r²SCAN gives ZrCuSi2 (P4/nmm) an E$_{f}$ of -0.54 eV per atom. HSE gives orthorhombic As$_{3}$SSc$_{4}$ (#65) ((001) in-plane biaxial strain of +2%, no out-of-plane cell relaxation) (remark: without LO-TO splitting) a highest phonon wavenumber at q = 0 (without LO–TO splitting) of 279 cm-1. r²SCAN+D3(BJ) gives triclinic AlOPSe$_{3}$ (#1) (remark: doubtful) a m$_{h}$* (harmonic average over directions) of 1.134 m0. HLE16 gives triclinic CuC$_{2}$NH$_{2}$Br (#2) a computed energy gap of 1.30 eV. RS-DDH gives trigonal AlAsIn$_{2}$P$_{2}$ (#156) ((0001) plane strained biaxially by +1%) a computed energy gap of 1.47 eV. PET-OMat-S (machine-learned potential) predicts that hexagonal Au$_{4}$ScSn (#191) has a C44 of 7.74 GPa, a Hill-averaged Poisson ratio of 0.461, a longitudinal acoustic velocity (polycrystalline average) of 2.789 km s⁻¹, a v$_{t}$ (polycrystal) of 0.752 km s⁻¹ and a Debye temperature from elastic wave velocities of 94.13 K. r²SCAN predicts that orthorhombic HgMg$_{3}$S$_{4}$ (#65) has a wavenumber of the lowest-lying optical phonon at the Brillouin zone centre (negative if imaginary) of 63.61 cm-1. SG4 gives tetragonal Ag$_{2}$YZn$_{2}$ (#139) an average volume per atom of 18.7 Å³ per atom.